First-principles data

Co4RhS8 (space group C2/m)
functional: r2SCAN
average Bader volume per Co atom: 9.0 Å³
average Bader volume per Rh atom: 13.9 Å³
average Bader volume per S atom: 18.8 Å³

Cs₂YAcS₄ (space group P2/m, monoclinic)
functional: r2SCAN+rVV10
average Bader volume per Cs atom: 37.3 Å³
average Bader volume per Y atom: 15.3 Å³
average Bader volume per Ac atom: 24.7 Å³
average Bader volume per S atom: 34.6 Å³

Sr₃Pd₂ (space group R3̄, rhombohedral)
functional: r2SCAN
average Bader volume per Sr atom: 24.4 Å³
average Bader volume per Pd atom: 40.5 Å³

CaLa2In2 (space group P4/mbm)
functional: r2SCAN
average Bader volume per Ca atom: 20.1 Å³
average Bader volume per La atom: 29.8 Å³
average Bader volume per In atom: 43.8 Å³

HgGeI₂ (space group R3m, rhombohedral)
functional: r2SCAN+rVV10
average Bader volume per Hg atom: 42.5 Å³
average Bader volume per Ge atom: 19.0 Å³
average Bader volume per I atom: 40.8 Å³

Ca₂Zn₂In₃ (space group Cmcm, orthorhombic)
functional: r2SCAN
average Bader volume per Ca atom: 15.7 Å³
average Bader volume per Zn atom: 21.5 Å³
average Bader volume per In atom: 32.9 Å³

AgC₆F₅ (space group Cmcm, orthorhombic)
functional: r2SCAN+rVV10
average Bader volume per Ag atom: 22.7 Å³
average Bader volume per C atom: 8.4 Å³
average Bader volume per F atom: 14.5 Å³

CsLiTeI₆ (space group P312, trigonal)
functional: r2SCAN+rVV10
average Bader volume per Cs atom: 40.7 Å³
average Bader volume per Li atom: 4.0 Å³
average Bader volume per Te atom: 23.2 Å³
average Bader volume per I atom: 51.7 Å³

MgPtCu₂ (space group I4̄m2, tetragonal)
functional: r2SCAN
average Bader volume per Mg atom: 5.0 Å³
average Bader volume per Pt atom: 22.7 Å³
average Bader volume per Cu atom: 13.5 Å³

MgGa₆Sn (space group Amm2, orthorhombic)
functional: r2SCAN
average Bader volume per Mg atom: 6.8 Å³
average Bader volume per Ga atom: 20.3 Å³
average Bader volume per Sn atom: 26.7 Å³

Li₃YBi₂ (space group P3̄m1, trigonal)
functional: r2SCAN
average Bader volume per Li atom: 3.9 Å³
average Bader volume per Y atom: 18.2 Å³
average Bader volume per Bi atom: 53.1 Å³

Zr(SeO₃)₂ (space group P2₁/c, monoclinic)
functional: r2SCAN
average Bader volume per Zr atom: 10.2 Å³
average Bader volume per Se atom: 16.5 Å³
average Bader volume per O atom: 16.7 Å³

TlCaCl₃ (space group Cmcm, orthorhombic)
functional: r2SCAN+rVV10
average Bader volume per Tl atom: 29.7 Å³
average Bader volume per Ca atom: 13.0 Å³
average Bader volume per Cl atom: 31.7 Å³

CoTi2O2(PO4)2 (space group P21/c)
functional: r2SCAN+U
average Bader volume per Co atom: 9.3 Å³
average Bader volume per Ti atom: 7.0 Å³
average Bader volume per P atom: 2.7 Å³
average Bader volume per O atom: 14.5 Å³

Zn3Ni4Sb2O12 (space group C2/c)
functional: r2SCAN+U
average Bader volume per Zn atom: 11.0 Å³
average Bader volume per Ni atom: 8.8 Å³
average Bader volume per Sb atom: 8.9 Å³
average Bader volume per O atom: 12.2 Å³

RbLaZnSe3 (space group Cmcm)
functional: r2SCAN+rVV10
average Bader volume per Rb atom: 28.7 Å³
average Bader volume per La atom: 21.6 Å³
average Bader volume per Zn atom: 15.0 Å³
average Bader volume per Se atom: 39.0 Å³

SrCaMgBi₂ (space group Cmc2₁, orthorhombic)
functional: r2SCAN+rVV10
average Bader volume per Sr atom: 22.6 Å³
average Bader volume per Ca atom: 15.5 Å³
average Bader volume per Mg atom: 8.4 Å³
average Bader volume per Bi atom: 58.2 Å³

PrRhGe₃ (space group I4mm, tetragonal)
functional: r2SCAN
average Bader volume per Pr atom: 20.8 Å³
average Bader volume per Rh atom: 20.4 Å³
average Bader volume per Ge atom: 19.0 Å³

CaZn₂(AsO₄)₂ (space group P1̄, triclinic)
functional: r2SCAN
average Bader volume per Ca atom: 12.2 Å³
average Bader volume per Zn atom: 10.8 Å³
average Bader volume per As atom: 7.6 Å³
average Bader volume per O atom: 15.8 Å³

Ti₃Ta₂Nb₃ (space group Immm, orthorhombic)
functional: r2SCAN
average Bader volume per Ti atom: 12.5 Å³
average Bader volume per Ta atom: 20.1 Å³
average Bader volume per Nb atom: 21.6 Å³

BaMg10Au2 (space group Fmmm)
functional: r2SCAN
average Bader volume per Ba atom: 30.0 Å³
average Bader volume per Mg atom: 16.2 Å³
average Bader volume per Au atom: 44.8 Å³

RbMgBrCl₂ (space group P4/mmm, tetragonal)
functional: r2SCAN+rVV10
average Bader volume per Rb atom: 27.4 Å³
average Bader volume per Mg atom: 5.6 Å³
average Bader volume per Br atom: 35.9 Å³
average Bader volume per Cl atom: 31.2 Å³

Ag₂TeO₃ (space group P2₁/c, monoclinic)
functional: r2SCAN
average Bader volume per Ag atom: 18.4 Å³
average Bader volume per Te atom: 16.7 Å³
average Bader volume per O atom: 12.7 Å³

C₁₀H₁₆Cl₂N₄O₈ (space group P1̄, triclinic)
functional: r2SCAN+rVV10
average Bader volume per C atom: 9.3 Å³
average Bader volume per H atom: 5.1 Å³
average Bader volume per O atom: 16.2 Å³
average Bader volume per N atom: 12.4 Å³
average Bader volume per Cl atom: 5.4 Å³